Calculated properties

When the (100) orthorhombic TlO4Cl surface (9.3 Å thick layer) is calculated with r2SCAN+rVV10, the calculated electronic band gap is 5.21 eV.